Zn$_{2}$Cd$_{2}$Se$_{3}$Te in Pm was studied in r2SCAN meta-GGA, where its ΔE$_{f}$ equals -0.68 eV atom⁻¹.

Within MS-PBEl, HfWSe$_{2}$Te$_{2}$ in P3m1 (remark: doubtful: it includes the strain energy of another functional's geometry) is found to have a ΔE$_{f}$ of -0.53 eV atom⁻¹.

Within AM05, Ba3Au2Zn2As4 in P-3m1 (remark: doubtful: it includes the strain energy of another functional's geometry) is found to have a ΔE$_{f}$ of -0.77 eV atom⁻¹.

Within PET-OMat-S (machine-learned potential), Mg$_{2}$YCo$_{2}$ in I4/mmm is found to have a ΔE$_{f}$ of 0.03 eV atom⁻¹.

Pb$_{4}$Cd$_{2}$Se$_{5}$Te in P$\bar{3}$m1 was studied in DFT (PBEsol), where its ΔE$_{f}$ equals -0.48 eV atom⁻¹.

LiHg$_{2}$TlS$_{4}$ in I$\bar{4}$2m was studied in optB88-vdW, where its ΔE$_{f}$ equals -0.50 eV atom⁻¹.

Within r2SCAN meta-GGA, In$_{2}$Au$_{3}$As$_{5}$ in R3m is found to have a ΔE$_{f}$ of 0.05 eV atom⁻¹.

Within rMS-RPBEl, Li$_{2}$NaZnF$_{6}$ in Fm$\bar{3}$m is found to have a ΔE$_{f}$ of -2.00 eV atom⁻¹.